DFT results

A surface Ti atom (bonded to 3 O, and to O of the adsorbate; 0.6 Å above the adsorbate-free surface's top heavy atom) beside adsorbed atomic O on (111)-oriented TiN with O on every N site of the next growth layer and H attached to one of every three such O atoms (coverage = 1.08/nm2) was studied in RPBE ΔSCF on r²SCAN+rVV10 geometries (remark: its lab check passed, but had no case like this; an idealized termination; its calibration, in a metal, may not carry over; a bond of the surface opens), where its titanium 2p3/2 electron binding energy below the Fermi level after calibration against a single experimental peak equals 455.98 eV.